Simulation summary

Q: What does r2SCAN give for interstitial Hf at the perfect screw dislocation in Si (space group Fd-3m) (Burgers vector 1/2⟨110⟩, line along ⟨110⟩, core structure: glide set, reconstructed with a double period, one defect per 15.4 Å of line)?
A: The nearest-neighbor distance of Hf at the dislocation core, charge state 0 is 2.60 Å, the Löwdin Q(Hf), core site, charge state 0 is 0.42 e, the distance r from the core center, most stable site, charge state 0 is 1.8 Å and the ΔV/V (Voronoi) of its most favorable site in the clean core (q = 0) is 2.9 %.

Task: estimate the PBEsol result for substitutional Hf on the Ta site at the 1/2⟨111⟩ screw dislocation in cubic Ta (space group Im-3m) (b = 1/2⟨111⟩, ξ ∥ ⟨111⟩, defect repeated periodically every 8.5 Å along the line).
Answer: dNN(Hf) in the bulk 2.88 Å and net charge on the hafnium atom from Löwdin population analysis, in the bulk -0.06 e

Q: What does r2SCAN give for an extra Hf atom in amorphous Si3N4 (charge +2, mean over cells' lowest sites) (remark: this method missed its lab check; a learned potential made the glass; the guest binds to a flaw of the glass in some cells)?
A: The dNN of Hf is 2.04 Å.